| compound | case | method | remark | lg(k_des/s⁻¹), molecular desorption, T = 150 °C |
|---|---|---|---|---|
| bare TiN(100) | tetrakis(dimethylamido)zirconium adsorbed on a full inhibitor layer of butanethiol (bound by BuSH → C4H9S* + ½ H2; 5.6 per nm²), less one molecule per cell,, 1.78 nm² cell | transition-state theory on r²SCAN+rVV10 | not checked against measurements; its electronic state is in doubt; the reference layer relaxed to a lower form; with estimated vibrations | 12.7 |